* cubic SnCoMnTi (F-43m), ε_biax = +3% in the (001) plane: r2SCAN lowest optical phonon at the zone centre (negative if imaginary) 202.0 cm⁻¹
* orthorhombic In3Pd3Pt3Sc2Zr (Imm2), ε_biax = -1% in the (100) plane: HSE06 theoretical band gap 0.00 eV
* trigonal Sc2O2S (P-3m1): LDA mean electron mass 0.79 m_e
* Ni2Bi (Fd-3m): LDA density of states within about 0.2 eV of the Fermi level 1.007 states/eV per atom, spin polarisation near the Fermi level 10.14 %, largest spin moment on one atom 0.304 μB
* rhombohedral Pt2Ti2GeSi (R3m), ε_biax = -1% in the (0001) plane: PBEsol+DMFT theoretical band gap 0.84 eV
* tetragonal SnCuNiPd (I-4m2): PBEsol lowest optical phonon at the zone centre (negative if imaginary) 122.7 cm⁻¹, resistivity from phonons at 300 K (in the basal plane) 8.442 μΩ cm, resistivity from phonons at 300 K (along c) 5.006 μΩ cm, electron-phonon coupling constant λ 0.235, electrons' mean free path at 300 K 15.44 nm
* orthorhombic Nb (Fddd), under biaxial strain of +1.5% in the (010) plane, other dimensions fixed: HSE06 (remark: without LO-TO splitting) top optical phonon 206 cm-1
* triclinic ordered MoS0.5Se1.5 (P-1): LDA (remark: doubtful: it includes the strain energy of another functional's geometry) energy of formation -0.68 eV/atom